DFT results

| Formula | Symmetry | System | Functional | Remark | Result |
|---|---|---|---|---|---|
| ruthenium metal | P6<sub>3</sub>/mmc, hexagonal | Re substituting for Ru at the I1 intrinsic stacking fault on (0001) | DFT-r2SCAN | not checked against measurements; the reference site may not be converged | E<sub>seg</sub> at the site nearest the fault plane, negative for binding 0.019 eV; segregation energy at the lowest-energy site near the fault (negative = bound) -0.026 eV |
| silicon carbide | P6<sub>3</sub>mc, hexagonal | interstitial Cu at the (4,1) stacking fault on the (0001) plane, 4H, Zhdanov sequence towards the Si face, q = +1 | PBEsol on rescaled r2SCAN geometries (VASP) | not checked against measurements; uncertain by about 0.005 eV from the potential step across the fault | energy of segregation from the guest's lower-energy side of the polar fault to its preferred site within or next to the fault (negative when bound) 0.005 eV |
| W_Co in CoSi(100) (Co/Si-terminated, site depth 3.0 Å) | - | - | rev-vdW-DF2 | this method missed its lab check on pure metals | energy change on moving the impurity to this site from an equivalent site 4.3 Å below the surface -0.25 eV |